Formula, Symmetry, System, Functional, Result
AlCa2Ir2Zn, Ibam, Ir-193 Mossbauer data, r2SCAN meta-GGA, quadrupole splitting ΔEQ of Ir 0.53 mm/s; EFG Vzz (Ir) 3.11 ×10²¹ V/m²; (Vxx − Vyy)/Vzz at the Ir site 0.82
LaIrO3, Pnma, 193Ir Mössbauer spectrum, r2SCAN meta-GGA, quadrupole splitting ΔEQ of Ir -0.98 mm/s; EFG Vzz (Ir) -6.17 ×10²¹ V/m²; (Vxx − Vyy)/Vzz at the Ir site 0.46
AuTaZn, P4/nmm, Au-197 Mossbauer data, r2SCAN meta-GGA, quadrupole splitting ΔEQ of Au -0.08 mm/s; EFG Vzz (Au) -0.77 ×10²¹ V/m²; (Vxx − Vyy)/Vzz at the Au site 0.00
Al6AuNiY2, P4mm, Au-197 Mossbauer data, r2SCAN meta-GGA, quadrupole splitting ΔEQ of Au 0.09 mm/s; EFG Vzz (Au) 0.86 ×10²¹ V/m²; (Vxx − Vyy)/Vzz at the Au site 0.00
CoHfIrMg, F-43m, Ir-193 Mossbauer data, r2SCAN meta-GGA, quadrupole splitting ΔEQ of Ir -0.19 mm/s; EFG Vzz (Ir) -1.24 ×10²¹ V/m²; (Vxx − Vyy)/Vzz at the Ir site 0.00
AuCRuSc2, P4/mmm, Au-197 Mossbauer data, r2SCAN meta-GGA, quadrupole splitting ΔEQ of Au 0.10 mm/s; EFG Vzz (Au) 0.99 ×10²¹ V/m²; (Vxx − Vyy)/Vzz at the Au site 0.00
Ag2Au2Zn7, C2/m, Au-197 Mossbauer data, r2SCAN meta-GGA, quadrupole splitting ΔEQ of Au 0.89 mm/s; EFG Vzz (Au) 8.33 ×10²¹ V/m²; (Vxx − Vyy)/Vzz at the Au site 0.13
Cr3Ir4Rh, I4/mmm, Ir-193 Mossbauer data, r2SCAN meta-GGA, quadrupole splitting ΔEQ of Ir 1.04 mm/s; EFG Vzz (Ir) 6.48 ×10²¹ V/m²; (Vxx − Vyy)/Vzz at the Ir site 0.48
AuZnZr, Immm, Au-197 Mossbauer data, r2SCAN meta-GGA, quadrupole splitting ΔEQ of Au 2.87 mm/s; EFG Vzz (Au) 27.1 ×10²¹ V/m²; (Vxx − Vyy)/Vzz at the Au site 0.01
AuPdPt2Sc4, R-3m, Au-197 Mossbauer data, r2SCAN meta-GGA, quadrupole splitting ΔEQ of Au -0.01 mm/s
CoIr2, I4/mmm, Ir-193 Mossbauer data, r2SCAN meta-GGA, quadrupole splitting ΔEQ of Ir 0.78 mm/s; EFG Vzz (Ir) 5.04 ×10²¹ V/m²; (Vxx − Vyy)/Vzz at the Ir site 0.00
IrO6SrV, C2, Ir-193 Mossbauer data, r2SCAN meta-GGA, quadrupole splitting ΔEQ of Ir 1.07 mm/s; EFG Vzz (Ir) 6.54 ×10²¹ V/m²; (Vxx − Vyy)/Vzz at the Ir site 0.60
AuPdSr, Imma, Au-197 Mossbauer data, r2SCAN meta-GGA, quadrupole splitting ΔEQ of Au -3.16 mm/s; EFG Vzz (Au) -29.8 ×10²¹ V/m²; (Vxx − Vyy)/Vzz at the Au site 0.05
Ag8AuMg2, C2/m, Au-197 Mossbauer data, r2SCAN meta-GGA, quadrupole splitting ΔEQ of Au 0.38 mm/s; EFG Vzz (Au) 3.53 ×10²¹ V/m²; (Vxx − Vyy)/Vzz at the Au site 0.10
Ir4YZr, F-43m, Ir-193 Mossbauer data, r2SCAN meta-GGA, quadrupole splitting ΔEQ of Ir -3.38 mm/s; EFG Vzz (Ir) -21.9 ×10²¹ V/m²; (Vxx − Vyy)/Vzz at the Ir site 0.00
Au2CuInTe4, I-42m, Au-197 Mossbauer data, r2SCAN+rVV10, quadrupole splitting ΔEQ of Au -0.47 mm/s; EFG Vzz (Au) -4.43 ×10²¹ V/m²; (Vxx − Vyy)/Vzz at the Au site 0.00
AuO3Y, P2_1/m, Au-197 Mossbauer data, r2SCAN meta-GGA, quadrupole splitting ΔEQ of Au -2.02 mm/s; EFG Vzz (Au) -17.5 ×10²¹ V/m²; (Vxx − Vyy)/Vzz at the Au site 0.74
As4AuSn5, I4/mmm, Au-197 Mossbauer data, r2SCAN meta-GGA, quadrupole splitting ΔEQ of Au -0.16 mm/s
RhCu2Au, P4/mmm, 197Au Mössbauer spectrum, r2SCAN meta-GGA, quadrupole splitting ΔEQ of Au -1.40 mm/s; EFG Vzz (Au) -13.2 ×10²¹ V/m²; (Vxx − Vyy)/Vzz at the Au site 0.00
Au2Sr2Y, P4/mbm, Au-197 Mossbauer data, r2SCAN meta-GGA, quadrupole splitting ΔEQ of Au 0.74 mm/s; EFG Vzz (Au) 6.59 ×10²¹ V/m²; (Vxx − Vyy)/Vzz at the Au site 0.58
Ba2IrN, P4/mmm, Ir-193 Mossbauer data, r2SCAN+rVV10, quadrupole splitting ΔEQ of Ir -8.78 mm/s; EFG Vzz (Ir) -56.9 ×10²¹ V/m²; (Vxx − Vyy)/Vzz at the Ir site 0.00
K3LuIr2O9, P63/mmc, 193Ir Mössbauer spectrum, r2SCAN meta-GGA, quadrupole splitting ΔEQ of Ir -0.67 mm/s; EFG Vzz (Ir) -4.37 ×10²¹ V/m²; (Vxx − Vyy)/Vzz at the Ir site 0.00
AuPd2Zr, Pmmn, Au-197 Mossbauer data, r2SCAN meta-GGA, quadrupole splitting ΔEQ of Au 2.77 mm/s; EFG Vzz (Au) 25.6 ×10²¹ V/m²; (Vxx − Vyy)/Vzz at the Au site 0.34
AuMn2Pd2, C2/m, Au-197 Mossbauer data, r2SCAN meta-GGA, quadrupole splitting ΔEQ of Au -1.50 mm/s; EFG Vzz (Au) -12.4 ×10²¹ V/m²; (Vxx − Vyy)/Vzz at the Au site 0.96